DFT results

Sn5Ag (Cmmm), (100) surface, film thickness 5.0 Å | GAM (remark: doubtful: it includes the strain energy of another functional's geometry) | surface energy γ 0.2 J m-2
ZrNb2Mo2 (Cmcm), (001) surface, 4.7 Å film | r²SCAN+rVV10 | surface energy γ 2.5 J m-2
Nb2Ti2CN3 (P4mm), (110) surface, film thickness 6.5 Å | r²SCAN+rVV10 | surface energy γ 1.7 J m-2
Ag3Sc2Mg2 (R-3m), (0001) surface, film thickness 21.3 Å | PET-OMat-S (machine-learned potential) | surface energy γ 0.7 J m-2
Ni4Nb (Imma), (001) surface, film thickness 6.1 Å | MACE-MPA-0 (machine-learned potential) | surface energy γ 2.1 J m-2
Au8Sb (I4/mmm), (100) surface, 8.9 Å film | r²SCAN | surface energy γ 0.8 J m-2
In8GaBi2 (Immm), (001) surface, 8.1 Å film | r²SCAN+SOC | surface energy γ 0.4 J m-2
Pb6S2SeTe3 (C2/m), (010) surface, film thickness 19.7 Å | r²SCAN | surface energy γ 0.4 J m-2
Al2B3As3Sb2 (Imm2), (010) surface, film thickness 5.6 Å | GGA-PBEsol (remark: doubtful: the cells may differ in a second way, such as a distortion that only some of them made, so their differences needn't come from the stated change) | surface energy γ 0.8 J m-2
SnCo4Sc5 (P4/mmm), (110) surface, film thickness 4.3 Å | HSE12s (remark: doubtful: it includes the strain energy of another functional's geometry) | surface energy γ 1.6 J m-2
Mn4MoV5 (P4/mmm), (110) surface, film thickness 8.1 Å | r²SCAN | surface energy γ 3.2 J m-2
W5V3 (P4/mmm), (110) surface, film thickness 8.7 Å | HSE06 (remark: doubtful: it includes the strain energy of another functional's geometry) | surface energy γ 3.4 J m-2
FePdTe2 (P-3m1), (11-20) surface, film thickness 8.0 Å | GGA-PBEsol | surface energy γ 0.7 J m-2
ZnCd2SeTe2 (Cmc2_1), (100) surface, film thickness 19.8 Å | HSE06 | surface energy γ 0.2 J m-2
AgCdInSe3 (Cm), (010) surface, 10.7 Å film | PBEsol+D3(BJ) (remark: doubtful: it includes the strain energy of another functional's geometry) | surface energy γ 0.6 J m-2
GaCuHf2 (Fm-3m), (110) surface, film thickness 4.6 Å | SevenNet-l3i5 (machine-learned potential) | surface energy γ 1.3 J m-2
CdZn2S2Se (R3m), (11-20) surface, 5.9 Å film | r²SCAN+D4 | surface energy γ 0.5 J m-2
YGa4 (Imma), (100) surface, 4.4 Å film | GGA-PBEsol | surface energy γ 1.0 J m-2
rhombohedral Ni3Se2, (10-10) surface, film thickness 8.6 Å | r²SCAN+rVV10 | surface energy γ 1.2 J m-2
Al4Ir5W (P4/mmm), (110) surface, film thickness 8.2 Å | GGA-PBEsol | surface energy γ 2.6 J m-2
Cr2W3V3 (Immm), (010) surface, film thickness 6.4 Å | PET-OMat-S (machine-learned potential) | surface energy γ 3.0 J m-2
Ni3Cu4 (C2/m), (100) surface, 16.1 Å film | r²SCAN | surface energy γ 2.2 J m-2
Rh2Ru (I4/mmm), (001) surface, film thickness 11.3 Å | MS-PBEl (remark: doubtful: it includes the strain energy of another functional's geometry) | surface energy γ 2.6 J m-2
Zn2MgP2 (P-3m1), (11-20) surface, film thickness 9.8 Å | r²SCAN | surface energy γ 0.9 J m-2
RhKSe2 (R-3m), (11-20) surface, film thickness 9.6 Å | r²SCAN | surface energy γ 0.7 J m-2
CeLi3Sb2 (P-3m1), (10-10) surface, film thickness 15.7 Å | GGA-PBEsol | surface energy γ 1.0 J m-2
Ir3Cr (Pm-3m), (311) surface, film thickness 5.7 Å | GGA-PBEsol | surface energy γ 3.6 J m-2
Cu2BaSe2 (Pnma), (001) surface, film thickness 10.6 Å | r²SCAN | surface energy γ 0.6 J m-2
Na5Cl4Br (C2/m), (110) surface, 3.8 Å film | LDA (remark: doubtful: it includes the strain energy of another functional's geometry) | surface energy γ 0.4 J m-2
TiSiGe (Fdd2), (010) surface, film thickness 4.3 Å | GGA-PBEsol | surface energy γ 1.8 J m-2
Ti2WB2 (P4/mbm), (100) surface, 6.0 Å film | TM (remark: doubtful: it includes the strain energy of another functional's geometry) | surface energy γ 3.8 J m-2
ScTlGeCl6 (P312), (11-20) surface, 6.7 Å film | LDA (remark: doubtful: it includes the strain energy of another functional's geometry) | surface energy γ 0.2 J m-2